Calculated properties

formula, space group, system, method, remark, surface energy [J/m2]
LaYSbO2, I4mm, "(100) surface, 5.9 Å thick", DFT-r2SCAN, -, 0.93
hcp elemental barium, -, "(10-10) surface, 7.5 Å thick", DFT-HSE06, doubtful: it includes the strain energy of another functional's geometry, 0.34
BaCaPb, P4/nmm, "(101) surface, 4.4 Å thick", DFT-PBEsol, -, 0.53
NbPtSi, Pnma, "(010) surface, 3.8 Å thick", DFT (LDA), doubtful: it includes the strain energy of another functional's geometry, 2.70
Ir3Co, I4/mmm, "(100) surface, 3.7 Å film", DFT-r2SCAN, -, 2.86
Ca4Ag2InGa, R-3m, "(11-20) surface, 7.8 Å thick", DFT-r2SCAN, -, 0.73
Ca2NH (dicalcium nitride hydride), R-3m, "(11-20) surface, 7.1 Å thick", HISS, doubtful: it includes the strain energy of another functional's geometry, 1.26
Rb2NaRhF6, Fm-3m, "(110) surface, 6.0 Å thick", PET-MAD-S 1.6+D3(BJ) (machine-learned potential), -, 0.67